compound  symmetry  case  functional  remark  defect formation energy [eV]
AlMn5  Cmmm  neutral V_Mn center (site 1 of 3), Mn-rich environment, 36 atoms per supercell  r2SCAN  doubtful: it includes the strain energy of another functional's geometry  1.6
In6GaAlN8  Pm  neutral N vacancy (site 7 of 8), 32-atom cell, from the pure elements  r2SCAN+D4  doubtful: it includes the strain energy of another functional's geometry  3.3